formula  symmetry  case  functional  remark  highest Γ-point phonon frequency [cm⁻¹]
GeSi5C2  Amm2  on the lattice of SnSi5C2  GGA-PBEsol  without LO-TO splitting  739